Q: What does r²SCAN give for MgMnRu2C [P4/mmm]?
A: The reflectance (450 nm) is 50 %, the reflectance (550 nm) is 48 %, the reflectance (633 nm) is 50 % and the reflectance (650 nm) is 51 %.

Q: What does r²SCAN give for MnCuTlTeSe2 [P21/m, monoclinic]?
A: The volume is 24 Å³ per atom.

Task: estimate the r2SCAN+rVV10 shifted to the HSE06 gap result for RuOBr2 [Immm].
Answer: onset of direct absorption at 10 per μm 1.93 eV and efficiency of an ideal solar cell 0.5 μm thick by direct absorption 23.9 %

Task: estimate the r²SCAN result for Al4Pt4Sr3 [Cmcm, orthorhombic].
Answer: formation energy -1.0 eV per atom